Simulation summary

With r2SCAN+rVV10, we obtain for ZnVS3 [C222_1] a largest atomic moment of 1.10 μB, a magnetisation of 0.00 T and a lead of parallel spins over the best other order of -15 meV per magnetic atom.

Calculations on Bi2ZnFeTe5 [Pm] with r2SCAN+rVV10 yield a largest atomic moment of 3.11 μB, a magnetisation of 0.00 T and a lead of parallel spins over the best other order of -129 meV per magnetic atom.

Calculations on La2Co2O5 [Pnma] with r2SCAN+U yield a largest atomic moment of 2.51 μB, a magnetisation of 0.00 T and a lead of parallel spins over the best other order of -56 meV per magnetic atom.

Calculations on MnFeF6 [P-1] with r2SCAN+U yield a largest atomic moment of 4.03 μB, a magnetisation of 0.12 T and a lead of parallel spins over the best other order of -53 meV per magnetic atom.

With r²SCAN, we obtain for GdNbSiN4 [C2/c] a largest atomic moment of 6.89 μB, a magnetisation of 0.00 T and a lead of parallel spins over the best other order of -2 meV per magnetic atom.

With r²SCAN, we obtain for Sr2Mo2O5 [I4/mmm] a largest atomic moment of 0.79 μB, a magnetisation of 0.00 T and a size of the spin polarisation at Fermi level of 0.00 %.

Calculations on CoIr2S5 [C2/m] with r2SCAN+rVV10 yield a largest atomic moment of 1.48 μB, a magnetisation of 0.00 T, a size of the spin polarisation at Fermi level of 0.00 % and a lead of parallel spins over the best other order of -97 meV per magnetic atom.

With r2SCAN+U, we obtain for CuBe4O5 [P-4m2] a largest atomic moment of 0.63 μB, a magnetisation of 0.00 T and a lead of parallel spins over the best other order of -17 meV per magnetic atom.

With r²SCAN, we obtain for Fe3Ni4 [I4/mmm] a largest atomic moment of 3.10 μB, a magnetisation of 1.69 T, a size of the spin polarisation at Fermi level of 62 % and a lead of parallel spins over the best other order of 8 meV per magnetic atom.

Calculations on ZnNi3O4 [P4/mmm] with r2SCAN+U yield a largest atomic moment of 1.66 μB, a magnetisation of 0.00 T and a lead of parallel spins over the best other order of -106 meV per magnetic atom.

Calculations on Cu2IrO4 [P2/m] with r²SCAN yield a largest atomic moment of 0.56 μB, a magnetisation of 0.00 T, a size of the spin polarisation at Fermi level of 0.00 % and a lead of parallel spins over the best other order of -16 meV per magnetic atom.

Calculations on SrMnFe3O7 [C2] with HSE yield a largest atomic moment of 4.01 μB, a magnetisation of 0.00 T and a lead of parallel spins over the best other order of -233 meV per magnetic atom.

With r²SCAN, we obtain for Co3Ni3C [P-31m] (remark: the magnetic order is undecided) a largest atomic moment of 1.98 μB, a magnetisation of 0.00 T, a size of the spin polarisation at Fermi level of 0.00 % and a lead of parallel spins over the best other order of -1 meV per magnetic atom.

Calculations on layered perovskite Sr2MoO4 with r2SCAN+rVV10 yield a largest atomic moment of 0.84 μB, a magnetisation of 0.00 T, a size of the spin polarisation at Fermi level of 0.00 % and a lead of parallel spins over the best other order of -73 meV per magnetic atom.

Calculations on Co4NiIr5 [P2/m] with r²SCAN yield a largest atomic moment of 2.06 μB, a magnetisation of 0.91 T, a size of the spin polarisation at Fermi level of 16 % and a lead of parallel spins over the best other order of 6.4 meV per magnetic atom.

With r²SCAN, we obtain for GdZrO4 [P-1] (remark: the magnetic order is undecided) a largest atomic moment of 6.86 μB, a magnetisation of 0.55 T and a lead of parallel spins over the best other order of -1 meV per magnetic atom.

With r²SCAN, we obtain for Cs2Cm2O5 [Pbam] a largest atomic moment of 5.67 μB, a magnetisation of 0.76 T, a size of the spin polarisation at Fermi level of 100 % and a lead of parallel spins over the best other order of 5 meV per magnetic atom.

Calculations on Mn2NbSi [Fm-3m] with r2SCAN+rVV10 (remark: the magnetic order is undecided) yield a largest atomic moment of 0.66 μB, a magnetisation of 0.24 T and a size of the spin polarisation at Fermi level of 100 %.

Calculations on Cu2MnTiO6 [P2/m] with r2SCAN+U yield a largest atomic moment of 2.56 μB, a magnetisation of 0.00 T and a lead of parallel spins over the best other order of -21 meV per magnetic atom.

With r2SCAN+U+rVV10, we obtain for NiCr2ZrO6 [P-1] a largest atomic moment of 2.39 μB, a magnetisation of 0.00 T and a lead of parallel spins over the best other order of -18 meV per magnetic atom.

With r2SCAN+U, we obtain for CuMgSiO4 [P4_2/m] a largest atomic moment of 0.70 μB, a magnetisation of 0.13 T and a lead of parallel spins over the best other order of 1.4 meV per magnetic atom.

Calculations on Fe2IrBe [F-43m] with r²SCAN yield a largest atomic moment of 2.86 μB, a magnetisation of 1.48 T, a size of the spin polarisation at Fermi level of 51 % and a lead of parallel spins over the best other order of 52.3 meV per magnetic atom.

With r²SCAN, we obtain for Hf2Co3Al [P63/mmc] (remark: the magnetic order is undecided) a largest atomic moment of 0.49 μB, a magnetisation of 0.00 T, a size of the spin polarisation at Fermi level of 0.00 % and a lead of parallel spins over the best other order of -1 meV per magnetic atom.

Calculations on BaMn4N3 [P4/mmm] with r²SCAN yield a largest atomic moment of 3.26 μB, a magnetisation of 0.00 T, a size of the spin polarisation at Fermi level of 0.00 % and a lead of parallel spins over the best other order of -451 meV per magnetic atom.

With r2SCAN+U, we obtain for NiCoO2 [R-3m] a largest atomic moment of 2.59 μB, a magnetisation of 0.31 T and a lead of parallel spins over the best other order of -86.3 meV per magnetic atom.

With r2SCAN+U, we obtain for LaMnRhO4 [P2_1/c] a largest atomic moment of 4.09 μB, a magnetisation of 0.00 T and a lead of parallel spins over the best other order of -7 meV per magnetic atom.

Calculations on Ni2AlZr2N5 [P3m1] with r²SCAN (remark: the magnetic order is undecided) yield a largest atomic moment of 1.30 μB, a magnetisation of 0.00 T and a lead of parallel spins over the best other order of -3 meV per magnetic atom.

Calculations on VPd5Cu2 [P4/mmm] with r²SCAN yield a largest atomic moment of 1.47 μB, a magnetisation of 0.00 T, a size of the spin polarisation at Fermi level of 0.00 % and a lead of parallel spins over the best other order of -69 meV per magnetic atom.

With r²SCAN, we obtain for Li2Fe3N3 [Cmcm] a largest atomic moment of 3.12 μB, a magnetisation of 0.00 T and a lead of parallel spins over the best other order of -341 meV per magnetic atom.

Calculations on Ba2Zn4Mn2As2Te5 [P-3m1] with r2SCAN+rVV10 yield a largest atomic moment of 4.11 μB, a magnetisation of 0.00 T, a size of the spin polarisation at Fermi level of 0.00 % and a lead of parallel spins over the best other order of -129 meV per magnetic atom.

Calculations on ZrWMoO7 [P1] with r2SCAN+rVV10 yield a largest atomic moment of 0.46 μB, a magnetisation of 0.01 T and a size of the spin polarisation at Fermi level of 9 %.

Calculations on Sr2ReO4 [I4/mmm] with HSE yield a largest atomic moment of 1.27 μB, a magnetisation of 0.00 T and a lead of parallel spins over the best other order of -365 meV per magnetic atom.